Formula	Space group	Case	observed	Method	Result
B2 TaRu	Pm-3m	-	-	AM05	R at 589 nm 49.64 %; real part of the complex refractive index at 589 nm 4.385; extinction coefficient k at 589 nm 2.415; real part of the complex refractive index at 193 nm 1.292; extinction coefficient k at 193 nm 3.227
graphite (C)	#194	+1.5% uniaxial strain along [1-100]	unstrained C (graphite, P63/mmc): refractive index 2.5 (at 589 nm)	r²SCAN+rVV10	R at 589 nm 27.13 %; real part of the complex refractive index at 589 nm 2.489; extinction coefficient k at 589 nm 1.221; real part of the complex refractive index at 193 nm 0.836; extinction coefficient k at 193 nm 0.581
K2BaPtO4	I-4m2	+1% biaxial strain in the (001) plane	-	DFT-PBEsol	R at 589 nm 13.30 %; real part of the complex refractive index at 589 nm 1.363; extinction coefficient k at 589 nm 0.840; real part of the complex refractive index at 193 nm 2.388; extinction coefficient k at 193 nm 1.085
Cd3SnS3Te	Amm2	-	-	DFT-PBEsol	R at 589 nm 35.33 %; real part of the complex refractive index at 589 nm 3.319; extinction coefficient k at 589 nm 1.368; real part of the complex refractive index at 193 nm 1.179; extinction coefficient k at 193 nm 1.857
tetragonal SrAuNiBiSb	#129	-	-	DFT-PBEsol	R at 589 nm 46.10 %; extinction coefficient k at 589 nm 2.518; real part of the complex refractive index at 193 nm 1.229; extinction coefficient k at 193 nm 1.959
tetragonal MnCo<sub>2</sub>Ga<sub>3</sub>	#123	-	-	DFT-r2SCAN	R at 589 nm 47.11 %; real part of the complex refractive index at 589 nm 2.727; extinction coefficient k at 589 nm 2.595; real part of the complex refractive index at 193 nm 2.268; extinction coefficient k at 193 nm 2.721
trigonal TiTa<sub>2</sub>S<sub>2</sub>Se<sub>4</sub>	#156	-	-	rev-vdW-DF2	R at 589 nm 28.46 %; real part of the complex refractive index at 589 nm 3.138; extinction coefficient k at 589 nm 0.650; real part of the complex refractive index at 193 nm 1.653; extinction coefficient k at 193 nm 2.033
tetragonal Rb<sub>2</sub>SbSeCl<sub>5</sub>	#107	-	-	r²SCANh	R at 589 nm 10.83 %; real part of the complex refractive index at 589 nm 1.953; extinction coefficient k at 589 nm 0.204; real part of the complex refractive index at 193 nm 2.451; extinction coefficient k at 193 nm 0.220
Ba4PbSeI2	P2/m	-3% biaxial strain in the (001) plane	-	DFT-PBEsol	R at 589 nm 23.45 %; real part of the complex refractive index at 589 nm 2.318; extinction coefficient k at 589 nm 1.050; real part of the complex refractive index at 193 nm 1.604; extinction coefficient k at 193 nm 1.511
Cd3Lu4Ga	P4/mmm	-	-	DFT-PBEsol	R at 589 nm 57.56 %; real part of the complex refractive index at 589 nm 2.566; extinction coefficient k at 589 nm 3.386; real part of the complex refractive index at 193 nm 1.547; extinction coefficient k at 193 nm 2.001
TaW5Mo4	P4/mmm	+1.5% biaxial strain in the (001) plane	-	DFT-r2SCAN	R at 589 nm 57.65 %; real part of the complex refractive index at 589 nm 3.758; extinction coefficient k at 589 nm 3.586; real part of the complex refractive index at 193 nm 1.178; extinction coefficient k at 193 nm 3.276
orthorhombic BeHg<sub>3</sub>TeS<sub>3</sub>	#38	-	-	PBEsol+D3(BJ)	R at 589 nm 31.93 %; real part of the complex refractive index at 589 nm 3.372; extinction coefficient k at 589 nm 0.837; real part of the complex refractive index at 193 nm 2.049; extinction coefficient k at 193 nm 1.896
cubic Cd<sub>3</sub>SbBr<sub>3</sub>	#221	-2.4% biaxial strain in the (111) plane	-	DFT-PBEsol	R at 589 nm 29.24 %; real part of the complex refractive index at 589 nm 2.887; extinction coefficient k at 589 nm 1.101; real part of the complex refractive index at 193 nm 1.428; extinction coefficient k at 193 nm 1.285
monoclinic AlBiO<sub>3</sub>	#12	-2% biaxial strain in the (001) plane	-	HSE06+BSE	R at 589 nm 17.56 %; real part of the complex refractive index at 589 nm 2.443
V5RhZn2	P-4m2	-	-	DFT-PBEsol	R at 589 nm 61.64 %; real part of the complex refractive index at 589 nm 3.460; extinction coefficient k at 589 nm 4.024; real part of the complex refractive index at 193 nm 1.026; extinction coefficient k at 193 nm 2.227
rhombohedral ZnSiN<sub>2</sub>	#166	on the lattice of ZnCN2	ZnSiN2 (Pna21): refractive index 2.179 (film, at 676.4 nm, in the basal plane, TE min guided mode, assumed to be n_x)	DFT-PBEsol	R at 589 nm 52.44 %; real part of the complex refractive index at 589 nm 2.975; extinction coefficient k at 589 nm 3.036; real part of the complex refractive index at 193 nm 1.953; extinction coefficient k at 193 nm 1.219